DFT results

Task: estimate the r²SCAN+rVV10 result for the band of the Al-O stretch of OH bonded to Al and Hf (mixed with the Hf-O stretch of OH bonded to Al and Hf; Hf-O stretch of OH bonded to Hf and Si; one mode per cell) at the reacting site after the step Hf-O-H* + AlMe3 → Hf-O-AlMe2* + CH4 (earlier: HfCl4 binds at O-H and loses Cl as HCl, then H2O replaces the grafted group's Cl with OH, releasing HCl (three times)) on hydroxylated α-cristobalite SiO₂(101) (single silanols, 4.9 OH/nm²) (simulation cell of 1.6 nm²) (remark: the product may have lower forms; less sure, as it couples to atoms that were held).
Answer: band composition (share of the assigned motion) 44 %